Compound  System  Method  Remark  Result
(0001) surface of β-Si₃N₄ bearing 6.0 NH₂ and 6.0 NH per square nanometer  band of the rock of NH2 bonded to Si (the lower in wavenumber of 2 such; one mode per cell) at the reacting site after the step Ru(chd)(CO)3 → Ru(chd)(CO)2* + CO (chd = 1,3-cyclohexadiene), computational cell 1.5 nm² in area  DFT-PBEsol  not checked against measurements; the product may have lower forms  per-cell infrared absorption intensity for light polarized normal to the surface 7.3 km/mol
Ge(111)-H surface with 6.4 nm⁻² of additional adsorbed H on top of one H per top Ge atom  periodic surface cell, 1.25 nm² in area  r2SCAN+rVV10  a rebuilt layer, which a real surface needn't reach  no. of broken back bonds (whole cell) 5